Task: estimate the DFT-PBEsol result for C15 LaNi₂.
Answer: Poisson's ratio (Voigt–Reuss–Hill average) 0.364, polycrystalline longitudinal elastic wave velocity vl 4.276 km/s, transverse acoustic velocity vT in polycrystalline form 1.977 km/s and θD from the mean sound velocity 264.4 K

Q: What does DFT (r2SCAN) give for Ge₃P₄ (P4̄3m)?
A: The Poisson's ratio (Voigt–Reuss–Hill average) is 0.194, the polycrystalline longitudinal elastic wave velocity vl is 5.645 km/s, the transverse acoustic velocity vT in polycrystalline form is 3.478 km/s and the θD from the mean sound velocity is 418.4 K.

Task: estimate the N12 result for MgNbOsAl (F4̄3m).
Answer: Poisson's ratio (Voigt–Reuss–Hill average) 0.308, polycrystalline longitudinal elastic wave velocity vl 5.537 km/s, transverse acoustic velocity vT in polycrystalline form 2.917 km/s and θD from the mean sound velocity 391.3 K

Q: What does DFT-PBEsol give for Rh7Tl (Fm-3m)?
A: The Poisson's ratio (Voigt–Reuss–Hill average) is 0.285, the polycrystalline longitudinal elastic wave velocity vl is 5.643 km/s, the transverse acoustic velocity vT in polycrystalline form is 3.094 km/s and the θD from the mean sound velocity is 422.6 K.